DFT results

[GGA-PBE] AlCuGd [P6_3/mmc, hexagonal]: calculated energy gap = 0.00 eV
[HSE03] SnTiSi2O8 [P-4m2, tetragonal], fixed SnSi2GeO8 cell: calculated direct band gap = 5.435 eV
[revPBE] KLaSn2Te6 [P4/mmm] (remark: doubtful): average DOS within approximately ±0.2 eV of the Fermi level = 0.415 states/eV per atom
[r²SCAN] BiSn [Fm-3m, cubic]: bulk modulus B = 51 GPa